DFT results

Bi on InAlP2(110) was studied in r²SCAN, where its interface energy equals 0.62 J/m².